Simulation summary

Ga2Al2N3As in P1, neutral Al-on-As antisite (next to 1 Al and 3 Ga), 32-atom cell, from the pure elements; PET-OMat-S (machine-learned potential); E_f: 1.95 eV
Rh2MnTi3 in P4/mmm, no. 123, neutral Mn vacancy, pure-element reservoirs, 24-atom supercell; DFT-r2SCAN; E_f: 1.61 eV
Sc6ZrSe8 in I4/mmm, neutral Zr interstitial, 30-atom cell, from the pure elements; optPBE-vdW (remark: doubtful); E_f: 0.67 eV
LaGeI in P-3m1, no. 164, neutral Ge self-interstitial, pure-element reservoirs, 24-atom supercell; r2SCAN-L (remark: doubtful: it includes the strain energy of another functional's geometry); E_f: 2.40 eV
Cd2P2O7 in P-1, no. 2, neutral interstitial Li, pure-element reservoirs, 44-atom supercell; r2SCAN+D3(BJ)-ATM; E_f: -0.28 eV
Mo4TiS8Se2, neutral S vacancy (site 2 of 8) in a sheet, pure-element reservoirs, 30-atom supercell; r2SCAN+SOC (remark: doubtful: it includes the strain energy of another functional's geometry); E_f: 2.81 eV
WTi2SiC4 in Pm, neutral W vacancy (site 2 of 2), 32-atom cell, from the pure elements; PET-OMAD-S (machine-learned potential); E_f: 3.73 eV
Ag5F3Br2 in C2/m, neutral Ag interstitial, 30-atom cell, from the pure elements; DFT-HSE06 (remark: doubtful: it includes the strain energy of another functional's geometry); E_f: 1.76 eV